{"formula": "hydroxyl-terminated monoclinic HfO2(-111) with 2.3 terminal and 2.3 bridged OH per nm²", "case": "band of the Hf-Cl stretch of Cl bonded to Hf (mixed with the skeletal bend at Hf bonded to seven O; 2 modes per cell) at the reacting site after the step O-HfCl3* + H2O → O-HfCl2(OH)* + HCl (earlier: HfCl4 binds at O-H and loses Cl as HCl), 1.3 nm² cell", "xc": "rev-vdW-DF2", "remark": "such values missed their lab check in r2SCAN+rVV10; the product may have lower forms; less sure, as it couples to atoms that were held", "intensity-weighted mean harmonic frequency [cm-1]": 347}
{"formula": "quartz (silicon dioxide)", "sg": "P3_221", "case": "N_i defect, charge 0, C1 symmetry, local vibrational mode: the only one, mainly a stretch of O-N", "xc": "r2SCAN meta-GGA", "remark": "its lab check passed, but had no case like this; may lie within the host's longitudinal optical band", "ν_harm [cm-1]": 1280, "harmonic vibrational frequency with the defect's ¹⁴N replaced by ¹⁵N [cm-1]": 1257, "harmonic vibrational frequency with ¹⁸O substituted for ¹⁶O at an O site 1.32 Å from the defect N atom [cm-1]": 1247}
{"formula": "β-Si3N4(0001) with surface densities of 6.0 nm⁻² for NH2 and 6.0 nm⁻² for NH", "case": "band of the scissor of NH2 bonded to Si (7 modes per cell) at the reacting site before the step N-H* + MoF6 → N-MoF5* + HF, 1.5 nm² cell", "xc": "DFT (PBEsol)", "remark": "such values missed their lab check in r2SCAN+rVV10", "intensity-weighted mean harmonic frequency [cm-1]": 1446}
{"formula": "zircon-type hafnium orthosilicate", "case": "H_i-H_i associate, charge 0, C2 symmetry, local vibrational mode: the 2nd highest of 2, mainly a rattling of the whole H2 molecule", "xc": "HSE06 at r²SCAN's lattice", "ν_harm [cm-1]": 1206}
{"formula": "(NH2 + H)/AlN(10-10) at full coverage (one NH2 atop each surface Al, one H atop each surface N)", "case": "band of the scissor of NH2 bonded to Al (3 modes per cell) at the reacting site before the step N-H* + Hf(NEtMe)4 → N-Hf(NEtMe)3* + HNEtMe, 0.9 nm² cell", "xc": "DFT (PBEsol)", "intensity-weighted mean harmonic frequency [cm-1]": 1494}
{"formula": "diamond cubic silicon", "case": "O_Si defect, charge +1, C2v symmetry, local vibrational mode: the 2nd highest of 2", "xc": "PBEsol at r²SCAN's lattice", "ω_harm (64-site cell, 1 k-point) [cm-1]": 535}
{"formula": "α-aluminium oxide", "sg": "R-3c", "case": "V_O-H_i associate, charge -1, C1 symmetry, local vibrational mode: the 3rd highest of 3", "xc": "r2SCAN meta-GGA", "ν_harm [cm-1]": 966}
{"formula": "zinc-blende SiGe", "sg": "F-43m", "case": "B_Ge-H_i associate, an ordered alloy, charge 0, C3v symmetry, local vibrational mode: the 3rd highest of 6", "xc": "RPBE at r²SCAN's lattice", "ω_harm (64-site cell, 1 k-point) [cm-1]": 560}
{"formula": "cubic zinc(II) selenide", "case": "N_Se-H_i associate, charge 0, C3v symmetry, local vibrational mode: the 3rd highest of 4, 2-fold degenerate", "xc": "r2SCAN meta-GGA", "ν_harm [cm-1]": 514, "ω_harm (64-site cell, 1 k-point) [cm-1]": 514, "ω_harm (defect H → D) [cm-1]": 478, "harmonic vibrational frequency with the defect's ¹⁴N replaced by ¹⁵N [cm-1]": 500}